First-principles data

Q: What does HSE06 give for C$_{14}$H$_{18}$CuMo$_4$N$_{10}$O$_{13}$ [P$\bar{1}$]?
A: The calculated E$_g$ is 3.11 eV.

Task: estimate the r2SCAN result for Mg$_3$ScS$_4$ [Cmmm].
Answer: bulk modulus of elasticity 76.7 GPa

Task: estimate the r²SCAN with spin–orbit coupling result for Fr$_2$O [R$\bar{3}$m].
Answer: hole-band spin splitting 0.00 meV, spin-splitting parameter α of the valence band 0.00 eV Å, magnitude of the conduction-band spin splitting 0.00 meV and conduction-band spin-splitting coefficient α 0.00 eV Å

Task: estimate the r²SCAN+rVV10 result for Ba$_5$P$_4$ [Pnma].
Answer: dE_g/dP 7.1 meV/GPa, calculated band gap volume deformation potential -0.26 eV and bulk modulus of elasticity 36.9 GPa

Q: What does r2SCAN give for ZrGa [Cmcm]?
A: The position of the reflectivity dip is 520 nm and the reflectivity at the bottom of the spectral dip is 39 %.

Task: estimate the r2SCAN result for ScNiRhAl [F$\bar{4}$3m].
Answer: volume-normalized absorption cross section of a small nanosphere in water (400–700 nm) 18 μm²/μm³ and volume-normalized absorption cross section of a small nanosphere in water (700–1350 nm) 7.7 μm²/μm³

Task: estimate the r2SCAN result for FeRuPtGa [F$\bar{4}$3m].
Answer: magnetic moment 1.12 Bohr magnetons per atom

Q: What does r2SCAN give for SrMn$_2$Pt$_3$ [P6/mmm]?
A: The real permittivity ε′ at 633 nm is -3.2 and the imaginary part of the relative permittivity at 633 nm is 23.